Calculated properties

| formula | space group | case | method | optical absorption threshold at 10 per micron [eV] | reflectivity R(λ = 589 nm) [%] | index of refraction n for 589 nm light | imaginary refractive index (589 nm) | index of refraction n for 193 nm light | imaginary refractive index (193 nm) | experiment |
|---|---|---|---|---|---|---|---|---|---|---|
| tetragonal SnTiO₃ | - | - | r2SCAN meta-GGA | 2.651 | 22.60 | 2.812 | 0.000 | 2.704 | 1.571 | - |
| Sn₂Ge₃STe₄ | No. 8 | - | PBEsol0 | 1.820 | 53.76 | 6.078 | 1.573 | 1.206 | 2.081 | - |
| Ca₂Pb₄Te₂Se₃S | No. 47 | - | r2SCAN meta-GGA | 1.902 | 42.22 | 4.526 | 0.892 | 0.968 | 1.944 | - |
| SiO2 | P1 | Au substituting for Si (site 2 of 4), 1 in 8 | r2SCAN meta-GGA | 3.439 | 7.261 | 1.734 | 0.062 | 1.506 | 0.097 | - |
| orthorhombic strontium zirconate | No. 62 | - | DD-r2SCANH | 6.551 | 10.27 | 1.943 | 0.000 | 2.546 | 0.089 | - |
| AlGaGe₂S₆ | No. 149 | - | HSE06+D3 | 3.113 | 21.30 | 2.714 | 0.000 | 2.811 | 1.573 | - |
| Cu₂AlGaBr₈ | No. 5 | - | revM06 | 5.964 | 8.427 | 1.818 | 0.000 | 2.005 | 0.239 | - |
| benitoite-type BaSi₄O₉ | - | - | mBJ | 8.768 | 4.904 | 1.569 | 0.000 | 1.689 | 0.000 | - |
| PdGeSe₃ | No. 12 | - | r2SCAN+rVV10 | 1.792 | 40.09 | 4.107 | 1.157 | 1.898 | 1.818 | - |
| CsHg₂TlTe₂Se₂ | No. 5 | - | CAM-B3LYP | 4.693 | 14.69 | 2.243 | 0.000 | 2.366 | 1.336 | - |
| bromellite (beryllium oxide) | - | - | DFT (PBEsol) | 7.703 | 7.782 | 1.774 | 0.000 | 1.966 | 0.000 | refractive index 1.719 (bromellite (wurtzite type), at 589 nm) |
| cadmium germanium phosphide chalcopyrite | - | - | r2SCAN meta-GGA | 2.108 | 40.17 | 4.412 | 0.452 | 1.534 | 2.471 | refractive index 3.15 (chalcopyrite, at 10600 nm) |